DFT results

We ran r2SCAN meta-GGA on tetragonal V3Sn [P4/mmm, tetragonal] and found that its formation energy is -0.06 eV per atom. When V3Sn (cubic, Pm-3n) is measured, the formation enthalpy is -66.9 kJ/mol (298 K).
We ran HSE06 hybrid DFT on monoclinic Nb5W [C2/m, monoclinic] and found that its formation energy is -0.01 eV per atom.
We ran HSE06 hybrid DFT on cubic MgScPtAu [F-43m, cubic] (remark: doubtful: it includes the strain energy of another functional's geometry) and found that its formation energy is -0.97 eV per atom.
When MgTaRh2 [I4/mmm] is calculated with OFR2, the formation energy is -0.56 eV per atom.
When cubic CaAuCu4 [F-43m, cubic] is calculated with vdW-DF3-opt2, the formation energy is -0.24 eV per atom.
When rhombohedral PtAu [R-3m, rhombohedral] is calculated with DFT-LDA, the formation energy is 0.04 eV per atom.
We ran rVV10 on trigonal TiZr2S3Se3 [P3m1, trigonal] and found that its formation energy is -1.41 eV per atom.
When In7P4As2Sb [R3m] is calculated with WC (remark: doubtful: it includes the strain energy of another functional's geometry), the formation energy is -0.16 eV per atom.